DFT-PBE gives Na1 P1 S1 Se1 (R3m, no. 160) a cell volume per atom of 20 Å³ per atom. HSE06@PBE gives Al3 In1 O6 (Cm, no. 8) a calculated direct band gap of 4.265 eV.